Computed values

| Formula | Case | Theory | Remark | Result |
|---|---|---|---|---|
| gaseous Ni(EtCp)(OH) | name: (ethylcyclopentadienyl)(hydroxo)nickel | G0W0@ωB97X-D3(BJ)//ωB97X-D3(BJ) | not checked against measurements | binding energy of occupied level 25 (counted from the highest, with levels of like energy grouped) 14.6 eV; binding energy of occupied level 26 (counted from the highest, with levels of like energy grouped) 14.8 eV; binding energy of occupied level 27 (counted from the highest, with levels of like energy grouped) 15.6 eV; binding energy of occupied level 28 (counted from the highest, with levels of like energy grouped) 15.6 eV; binding energy of occupied level 29 (counted from the highest, with levels of like energy grouped) 15.8 eV; binding energy of occupied level 30 (counted from the highest, with levels of like energy grouped) 17.0 eV |
| gaseous Cu(acac)(PMe3) | name: (acetylacetonato)(trimethylphosphine)copper | G0W0@ωB97X-D3(BJ)//ωB97X-D3(BJ) | not checked against measurements | binding energy of occupied level 25 (counted from the highest, with levels of like energy grouped) 18.5 eV; binding energy of occupied level 26 (counted from the highest, with levels of like energy grouped) 21.8 eV; binding energy of occupied level 27 (counted from the highest, with levels of like energy grouped) 22.9 eV; binding energy of occupied level 28 (counted from the highest, with levels of like energy grouped) 23.2 eV; binding energy of occupied level 29 (counted from the highest, with levels of like energy grouped) 23.8 eV; binding energy of occupied level 30 (counted from the highest, with levels of like energy grouped) 24.7 eV |
| gaseous Hf(MeCp)2(OMe) | name: methoxobis(methylcyclopentadienyl)hafnium | G0W0@ωB97X-D3(BJ)//ωB97X-D3(BJ) | not checked against measurements | binding energy of occupied level 25 (counted from the highest, with levels of like energy grouped) 29.3 eV; binding energy of occupied level 26 (counted from the highest, with levels of like energy grouped) 38.4 eV; binding energy of occupied level 27 (counted from the highest, with levels of like energy grouped) 39.0 eV |